Calculated properties

HSE06 run on SrSnF6 [R-3] finished: calculated band gap = 8.12 eV
r2SCAN+rVV10 run on Cs2CaSc2S5 [No. 160] finished: calculated band gap = 1.08 eV